Calculated properties

r²SCAN+rVV10 run on Si(100)-(2×1), with one Cl on each dimer atom, surface Si atom (bonded to 3 Si, and to N of the adsorbate; 2.0 Å below the adsorbate-free surface's top heavy atom) beside intact adsorbed imidazole, coverage 0.85 per nm² (remark: a bond of the surface opens) finished: length of the shortest silicon–silicon bond = 2.35 Å, longest Si–Si bond = 2.40 Å, Si(surface)-N(adsorbate) bond distance = 1.83 Å
r²SCAN+rVV10 run on pristine C54 TiSi₂(001), surface Si atom (bonded to 2 Si and 4 Ti, and to Sn of the adsorbate; 0.1 Å below the adsorbate-free surface's top heavy atom) beside reacted Sn(NMe2)4 (split into C2H6NSn (on Si and Ti), 2 × C2H6N (on Ti) and C2H6N (on Si)), coverage 0.64 per nm² (remark: the thin slab distorts; the surface is metastable, as it has a lower form; other products may be lower) finished: length of the shortest silicon–silicon bond = 2.40 Å, longest Si–Si bond = 2.56 Å, shortest Si–Ti bond length = 2.57 Å, maximum Si–Ti bond length = 2.92 Å, Si(surface)-Sn(adsorbate) bond distance = 2.74 Å